Computed values

DyNi4B [P6/mmm] by r2SCAN meta-GGA → ħω_p 3.7 eV, vF,rms 0.42 ×10⁶ m/s, N(EF) for both spins 0.36 per eV per atom, λe-ph 0.23, transport electron-phonon coupling constant 0.23, phonon energy at which the cumulative transport electron-phonon coupling reaches half its total 16 meV
DyPd2Ge2 [I4/mmm] by r2SCAN meta-GGA → ħω_p 5.5 eV, vF,rms 0.69 ×10⁶ m/s, ω_log 10 meV, Allen–Dynes root-mean-square phonon frequency ω2 14 meV, λ⟨ω²⟩ 100 meV², λ-weighted median phonon energy 9.7 meV
L12 ScPt3 [Pm-3m] by r2SCAN meta-GGA → ħω_p 5.0 eV, vF,rms 0.45 ×10⁶ m/s, N(EF) for both spins 0.75 per eV per atom, λe-ph 0.33, transport electron-phonon coupling constant 0.35, phonon energy at which the cumulative transport electron-phonon coupling reaches half its total 13 meV
ThCr2Si2-type ScCo2Si2 by r2SCAN meta-GGA → plasma frequency along the a axis 3.5 eV, c-axis plasma frequency 5.1 eV
LaAuGe [P63mc, No. 186] by r2SCAN meta-GGA → ħω_p 1.5 eV, vF,rms 0.32 ×10⁶ m/s, N(EF) for both spins 0.20 per eV per atom, λe-ph 0.25, transport electron-phonon coupling constant 0.27, phonon energy at which the cumulative transport electron-phonon coupling reaches half its total 11 meV
LaIrAs [I41md] by PBEsol+SOC → ħω_p 2.9 eV, vF,rms 0.34 ×10⁶ m/s, ω_log 9.5 meV, Allen–Dynes root-mean-square phonon frequency ω2 12 meV, λ⟨ω²⟩ 120 meV², λ-weighted median phonon energy 9.4 meV
HfTiB4 [P6/mmm, No. 191] by PBEsol+SOC → ħω_p 4.0 eV, vF,rms 0.69 ×10⁶ m/s, ω_log 46 meV, Allen–Dynes root-mean-square phonon frequency ω2 61 meV, λ⟨ω²⟩ 420 meV², λ-weighted median phonon energy 41 meV
CaYS2 [R-3m, No. 166] by r2SCAN meta-GGA → ħω_p 4.7 eV, vF,rms 0.75 ×10⁶ m/s, N(EF) for both spins 0.33 per eV per atom, λe-ph 0.34, transport electron-phonon coupling constant 0.43, phonon energy at which the cumulative transport electron-phonon coupling reaches half its total 16 meV